Calculated properties

- Sr2ZrPdO6 (Fm-3m): HSE06 calculated energy band gap 3.17 eV
- V3Co4Ge2Si2 (Immm): PBEsol calculated energy band gap 0.00 eV
- GdCuO3 (R-3c): r2SCAN calculated energy band gap 0.00 eV
- Ag2ZnBr4 (Aem2), in the unit cell of Ag2ZnCl4: HSE06 calculated energy band gap 2.46 eV
- ZrAg2Ga (Fm-3m): PBEsol calculated energy band gap 0.00 eV
- TaNbSe5 (C2/m): PBEsol calculated energy band gap 0.00 eV
- BaSrLiRuO6 (F-43m): r2SCAN+rVV10 calculated energy band gap 0.00 eV
- ordered W0.5Mo0.5Pt (P4/mmm): HSE06 calculated energy band gap 0.00 eV
- sulfur(VI) oxide (SO3) (P21/c), -2% strain applied along the [001] axis: rev-vdW-DF2 calculated energy band gap 5.01 eV
- Co5Ni (Cmmm), -0.8% strain applied along the [100] axis: r2SCAN+rVV10 calculated energy band gap 0.00 eV
- Cu3Ag (I4/mmm): HSE06 calculated energy band gap 0.00 eV
- barium nickel niobate (Ba3NiNb2O9) (P-3m1), -2.25% strain applied along the [11-20] axis: r2SCAN (remark: doubtful: two programs disagree under PBEsol) calculated energy band gap 2.78 eV
- Ti2V2C3 (R-3m): PBEsol calculated energy band gap 0.00 eV
- PbMnWO6 (P312), on the lattice of BaMnWO6: WC calculated energy band gap 1.62 eV
- 2H-WS2 (P63/mmc): DD-RSH-CAM calculated energy band gap 1.71 eV; vs measured: band gap 1.35 eV (2H, single crystal, 300 K, indirect, optical absorption)
- plutonium diselenide (PuSe2) (P4/nmm), (001) plane strained biaxially by +1.5%: M06-SX calculated energy band gap 0.00 eV
- Hf2Sn3S6Se4 (P3m1): HSE06+D3 calculated energy band gap 1.39 eV
- TiHf5NiPt (Pmm2): BEEF-vdW calculated energy band gap 0.00 eV
- oxygen difluoride (OF2) (Pnma): LDA calculated energy band gap 2.23 eV
- Na2CoSnSe4 (I-4): HSE06 calculated energy band gap 2.31 eV
- Mn4Ni5 (I4/mmm), (001) plane strained biaxially by +3%: r2SCAN (remark: not the ground state) calculated energy band gap 0.00 eV
- AuVO3 (R-3): HSE06 calculated energy band gap 1.58 eV
- Pd2Pt2Al (I4/mmm), +1% uniaxial strain along [100]: r2SCAN calculated energy band gap 0.00 eV
- 1T-platinum disulphide, shear strain of +2.25% between the [11-20] and [0001] directions: rVV10 calculated energy band gap 0.30 eV; vs measured: unstrained PtS2 (P-3m1): band gap 0.95 eV
- Mo3Al4 (I4/mmm), in the unit cell of Cr3Al4: TASK calculated energy band gap 0.00 eV
- Li8SnPbO8 (Amm2), in the unit cell of Li8SnGeO8: PBEsol calculated energy band gap 1.92 eV
- In2Ga2BAs5 (R3m): WC calculated energy band gap 0.00 eV
- LaGe4C4 (P-6m2): SCAN calculated energy band gap 0.00 eV
- La2FeGe4 (Amm2): PBEsol+DMFT calculated energy band gap 0.00 eV
- LuPtC2 (P4/nmm): HSE06 calculated energy band gap 0.00 eV
- beta-zirconium nitride bromide: HSE06+D3(BJ) calculated energy band gap 2.39 eV
- Sc2TiN3 (Cmcm): r2SCAN calculated energy band gap 0.00 eV